DFT results

Task: estimate the HISS result for As on N's site in beta-Si3N4 (P63/m) (on the N site with 3 Si neighbours at a mean 1.73 Å, net spin 1 μB at charge +1 and 0 μB at charge 0, in a metastable form at charge 0) (remark: one charge is never the lowest (negative U); such values missed their lab check).
Answer: emission FWHM at 0 K for electron capture in charge state +1 0.63 eV and PL band width W(0 K) for hole capture by the 0 state 0.60 eV

Q: What does HISS give for a substitutional N impurity at the O site (N_O) in beta-Ga2O3 (C2/m) (oxygen site having 3 gallium neighbours, mean distance 1.91 Å, excess of spin-up over spin-down worth 1 μB at charge +4 and 0 μB at charge +3) (remark: it has rearranged away from the named sites; the same atoms are lower as another defect; one charge is never the lowest (negative U); the spin is unsure; such values missed their lab check)?
A: The emission FWHM at 0 K for electron capture in charge state +4 is 0.59 eV.

Q: What does hybrid DFT (HSE06) give for a substitutional Ti impurity at the Hf site (Ti_Hf) in monoclinic HfO2 (P21/c) (total magnetic moment 0 μB for q = 0 and 1 μB for q = -1) (remark: such values missed their lab check)?
A: The emission FWHM at 0 K for electron capture in charge state 0 is 0.59 eV.

Task: estimate the DFT (r2SCAN) result for a Se–O defect pair (Se_Si–O_i) in Si (total magnetic moment 0 μB for q = +2 and 1 μB for q = +1) (remark: such values missed their lab check).
Answer: emission FWHM at 0 K for electron capture in charge state +2 0.07 eV and PL band width W(0 K) for hole capture by the +1 state 0.08 eV

Q: What does hybrid DFT (HSE06) give for a substitutional Hg impurity at the Si site (Hg_Si) in alpha-quartz SiO2 (P3221) (total magnetic moment 1 μB for q = -1 and 0 μB for q = -2, metastable configuration at q = -1) (remark: such values missed their lab check)?
A: The emission FWHM at 0 K for electron capture in charge state -1 is 0.53 eV and the PL band width W(0 K) for hole capture by the -2 state is 0.52 eV.

Task: estimate the HISS result for interstitial B in 4H-SiC (P63mc) (net spin 0 μB at charge +3 and 1 μB at charge +2, in a metastable form at charge +3) (remark: such values missed their lab check).
Answer: emission FWHM at 0 K for electron capture in charge state +3 0.47 eV

Q: What does HISS give for a Mg–vacancy defect pair (Mg_Zn–V_O) in ZnGaInO4 (P2/m) (cations ordered, O site, first shell of 3 In + 1 Zn with mean distance 2.12 Å, m_tot = 1 μB at q = +1 and 0 μB at q = 0, metastable (not lowest-energy) state at q = 0) (remark: one charge is never the lowest (negative U); the pair isn't bound at some charges; such values missed their lab check)?
A: The PL band width W(0 K) for hole capture by the 0 state is 0.46 eV.

Task: estimate the DD-r2SCAN result for a Cd–vacancy defect pair (Cd_Ga–V_N) in GaN (total magnetic moment 1 μB for q = +1 and 0 μB for q = 0) (remark: one charge is never the lowest (negative U); such values missed their lab check).
Answer: emission FWHM at 0 K for electron capture in charge state +1 0.40 eV

Q: What does hybrid DFT (HSE06) give for Re on Zr's site in monoclinic ZrO2 (P21/c) (net spin 2 μB at charge -1 and 1 μB at charge -2, in a metastable form at charge -2) (remark: one charge is never the lowest (negative U); the host also self-traps holes; such values missed their lab check)?
A: The PL band width W(0 K) for hole capture by the -2 state is 0.47 eV.